crystal	symmetry	method	result
NbNi7	Fm-3m	DFT-r2SCAN	magnetic moment per atom 0.27 μB/atom
NbOBrI2	C2/m	r²SCAN+D3(BJ)	hole effective mass (harmonic mean over directions) 1.092 m₀